First-principles data

Pb$_{3}$CdS$_{4}$ (I4/mmm, No. 139) was studied in vdW-DF-C09, where its density of states N(E) averaged over approximately E$_{F}$ ± 0.4 eV equals 0.052 states/eV per atom.
Within PET-OMat-S (machine-learned potential), Nb$_{2}$MoAl$_{12}$ (Cm, No. 8) (ε_[010] = +1%, uniaxial) is found to have a V/N of 16.9 A^3/atom.
SrBiFeNbO$_{6}$ (R3, No. 146) (under biaxial strain of -2.25% in the (0001) plane) was studied in DFT-PBEsol, where its largest single-site spin moment (m$_{max}$) equals 3.481 Bohr magnetons, its E(ε) − E(0) equals 9.381 meV/atom and its average in-plane normal stress (+ tensile, − compressive) equals -5.212 GPa.
CdAlSbSe (R3m, No. 160) was studied in DFT-HSE06, where its theoretical energy gap equals 1.24 eV.
VSiC2 (P3m1) was studied in DFT (LDA) (remark: doubtful: it includes the strain energy of another functional's geometry), where its heat of formation equals 0.07 eV per atom.
Rb$_{3}$NbSe$_{3}$Te (Cc, No. 9) was studied in MGGAC, where its hole effective mass (harmonic mean over directions) equals 2.179 mₑ.
Within DFT-r2SCAN, WCu$_{8}$ (I4/mmm, No. 139) is found to have a mean nearest-neighbour distance of 2.469 Å, an a of 9.062 Å, a unit-cell edge length c of 2.650 Å and an average of the 12 shortest interatomic distances from the Cu site of 2.609 Å.
Within SevenNet-l3i5 (machine-learned potential), ordered In$_{0.25}$Sc$_{0.75}$N (R3m, No. 160) (under biaxial strain of +3.6% in the (0001) plane) is found to have a V/N of 15.6 A^3/atom.